{"compound": "Ca2BeSi2O7", "space_group": "P-421m", "method": "r2SCAN+rVV10", "E_form [eV/atom]": -3.29}